Computed values

[r²SCAN+rVV10] C2H3KS3 in P2_1/c, (101) facet, H termination above H (out of CH), CH (out of KCHS), S, S, KS (out of KCHS), C (out of CH) and H: outward shift δz of outer H atoms with respect to mid-slab = -0.07 Å
[r2SCAN] Na2S2O6·2H2O in Pnma, (011) facet, O termination above O and Na: outward shift δz of outer O atoms with respect to mid-slab = -0.14 Å
[r²SCAN+U] Sr2MnTeO6 in I4/m, (121) facet, half a plane of Te termination above SrO: outward shift δz of outer Te atoms with respect to mid-slab = 0.18 Å
[r2SCAN] Pd8Al21 in I41/a, (100) surface, ending in half a plane of Al over Al and Al: outward shift δz of outer Al atoms with respect to mid-slab = -0.42 Å
[r2SCAN] Sc3As2Te in P6_3/mmc, (0001) facet, half a plane of Te termination above Sc: outward shift δz of outer Te atoms with respect to mid-slab = -0.02 Å
[r²SCAN+rVV10] Ca4MgTe5 in R-3m, (10-14) facet, Te (out of CaTe) termination above Ca (out of CaTe), Te (out of CaTe), Ca (out of CaTe) and MgTe: outward shift δz of outer Te atoms with respect to mid-slab = -0.55 Å
[r2SCAN] TbWC2 in Pnma, (001) facet, C termination above W: outward shift δz of outer C atoms with respect to mid-slab = -0.24 Å
[r2SCAN] CaIr2ZnSi in P4/nmm, (112) surface, ending in Si over Ir: outward shift δz of outer Si atoms with respect to mid-slab = -0.23 Å
[r2SCAN] Sc3Cu4Ge4 in Immm, (121) facet, Cu termination above Ge: outward shift δz of outer Cu atoms with respect to mid-slab = -0.23 Å
[r2SCAN] CuGa2S4 in P-42m, (100) surface, ending in half a plane of Ga over 2 S: outward shift δz of outer Ga atoms with respect to mid-slab = -2.05 Å
[r²SCAN+rVV10] UTeSe in Pnma, (101) facet, Te termination above U: outward shift δz of outer Te atoms with respect to mid-slab = 0.23 Å
[r2SCAN] MgCrO4 in Cmcm, (110) facet, O termination above Cr and 2 O: outward shift δz of outer O atoms with respect to mid-slab = -0.10 Å
[r2SCAN] V3S4 in C2/m, (110) surface, ending in S over V, S, V, S and V: outward shift δz of outer S atoms with respect to mid-slab = 0.06 Å
[r²SCAN+rVV10] CH5B9Br5Cs in P4/nmm, (001) facet, H termination above C, 4 H, 4 B and 4 B: outward shift δz of outer H atoms with respect to mid-slab = 0.02 Å
[r2SCAN] La4Cu3MoO12 in P2_1/m, (100) facet, 4 O termination above 2 Cu: outward shift δz of outer O atoms with respect to mid-slab = -0.17 Å
[r2SCAN] CsZn2HP2O8 in Cmce, (010) surface, ending in half a plane of CsH over O: outward shift δz of outer Cs atoms with respect to mid-slab = -0.38 Å, outward shift δz of outer H atoms with respect to mid-slab = -0.80 Å
[r2SCAN] HoIr2 in Fd-3m, (100) facet, half a plane of Ir termination above Ho: outward shift δz of outer Ir atoms with respect to mid-slab = -0.18 Å
[r2SCAN] Pr2Pd2In in P4/mbm, (201) surface, ending in Pd over Pr: outward shift δz of outer Pd atoms with respect to mid-slab = -0.23 Å
[r2SCAN] MoPt2Si3 in Pmc2_1, (120) facet, Si termination above Mo: outward shift δz of outer Si atoms with respect to mid-slab = -0.26 Å
[r2SCAN] KLaFe(CN)6 in P-31c, (10-12) facet, N termination above N (out of C2N), 2 C (out of C2N) and N: outward shift δz of outer N atoms with respect to mid-slab = -0.96 Å
[r2SCAN] Li3Sr2NbN4 in Pnnm, (001) facet, 2 Li (out of Li2SrN2) termination above SrN2 (out of Li2SrN2) and Li2Sr2Nb2N4: outward shift δz of outer Li atoms with respect to mid-slab = -0.12 Å
[r2SCAN] corundum-type Mg4Ta2O9 in P-3c1, (10-11) surface, ending in O (out of 3 O) over Mg (out of Mg2Ta), O (out of 3 O), 2 O (out of 3 O), MgTa (out of Mg2Ta), 2 O (out of 3 O) and Mg2Ta: outward shift δz of outer O atoms with respect to mid-slab = -0.10 Å
[r2SCAN] La3InO6 in Cmc2_1, (010) facet, 2 O termination above O and 3 La: outward shift δz of outer O atoms with respect to mid-slab = -0.29 Å
[r2SCAN] CaLaMgZn in P4mm, (100) surface, ending in half a plane of MgZn over CaLa: outward shift δz of outer Mg atoms with respect to mid-slab = 0.16 Å, outward shift δz of outer Zn atoms with respect to mid-slab = -0.20 Å
[r2SCAN] Mg5ZnO6 in C2/m, (131) facet, Mg5ZnO6 termination above Mg5ZnO6: outward shift δz of outer O atoms with respect to mid-slab = 0.02 Å, outward shift δz of outer Mg atoms with respect to mid-slab = -0.02 Å, outward shift δz of outer Zn atoms with respect to mid-slab = -0.03 Å
[r²SCAN+U] La2MgVO6 in R-3, (0001) surface, ending in half a plane of Mg over LaO3: outward shift δz of outer Mg atoms with respect to mid-slab = -0.28 Å
[r²SCAN+rVV10] HgSnSe in Cmme, (111) surface, ending in half a plane of Hg over Sn: outward shift δz of outer Hg atoms with respect to mid-slab = 0.00 Å
[r²SCAN+rVV10] C15H16AgN3O3S in P-1, (110) facet, 2 H (out of C2H5S) termination above half a plane of C, C2H3S (out of C2H5S) and C3H: outward shift δz of outer H atoms with respect to mid-slab = 0.07 Å
[r2SCAN] L12 TiZn3 in Pm-3m, (110) surface, ending in half a plane of Zn over TiZn: outward shift δz of outer Zn atoms with respect to mid-slab = -0.11 Å
[r2SCAN] Sc4Ni3Zn in P4/mmm, (101) surface, ending in half a plane of NiZn over 2 Sc: outward shift δz of outer Zn atoms with respect to mid-slab = -0.15 Å, outward shift δz of outer Ni atoms with respect to mid-slab = -0.59 Å
[r2SCAN] La3ScO6 in R-3, (01-12) surface, ending in O (out of LaO2) over LaO (out of LaO2) and La: outward shift δz of outer O atoms with respect to mid-slab = -0.13 Å
[r²SCAN+rVV10] HfS3 in P21/m, (001) surface, ending in 2 S over Hf: outward shift δz of outer S atoms with respect to mid-slab = 0.00 Å